## SnNaF2Br(0 1 0) surface (space group P2_1/m), 8.1 Å film
PBEsol results
E_vac − E_CBM: 2.32 eV

## InBr2 (indium dibromide) (space group Pnna), (0 0 1) surface, 5.2 Å film
MS1 results
E_vac − E_CBM: 3.37 eV

## LaPtAs (space group I41md), (110) surface, 5.9 Å film
TM results
E_vac − E_CBM: 3.32 eV

## OsCrTlO6(11-20) surface (space group P312), 7.6 Å film
PBEsol results
E_vac − E_CBM: 5.56 eV

## GaInTe2 (space group P-3m1), two-dimensional crystal, 2 layers
HSE06+D3 results
E_vac − E_CBM: 3.80 eV

## BiZnSrH(11-20) surface (space group P3m1), 6.7 Å film
optB88-vdW results
E_vac − E_CBM: 3.18 eV

## Sc4GeTe4 (space group C2/m), (110) surface, 11.3 Å film
LDA results
E_vac − E_CBM: 4.47 eV

## LaSF (lanthanum fluorosulfide) (space group P-6m2), (11-20) surface, 4.1 Å film
vdW-DF-cx results
E_vac − E_CBM: 4.95 eV

## ZnCa2NAs(1 0 0) surface (space group P2_1/m), 12.7 Å film
HSE06 results
E_vac − E_CBM: 1.57 eV

## Sn2HfS3Se3, Pb dopant on a Sn site (Pb_Sn) (next to 4 S and 2 Se) in a sheet, 16.7% Pb
HSE06 results
E_vac − E_CBM: 5.67 eV

## SnGe3(11-20) surface (space group R3m), 4.2 Å film, hydrogen-capped
r2SCAN results
E_vac − E_CBM: 3.11 eV

## InSiS3 (space group C2/m), two-dimensional crystal, 2 layers
PBEsol+D3(BJ) results
E_vac − E_CBM: 4.24 eV

## Sn2SrRb2Se4(0 1 0) surface (space group C2/m), 8.4 Å film
HISS results
E_vac − E_CBM: 2.48 eV

## AgMgRbTe2(1 0 0) surface (space group I-4m2), 11.2 Å film
HSE06 results
E_vac − E_CBM: 2.83 eV

## Pt2ZrSe5Te (space group Cm), two-dimensional crystal, 2 layers
HSE06+D3 results
remark: doubtful
E_vac − E_CBM: 4.29 eV

## PdLi2Br6 (space group P-31m), two-dimensional crystal, 3 layers
rVV10 results
E_vac − E_CBM: 6.04 eV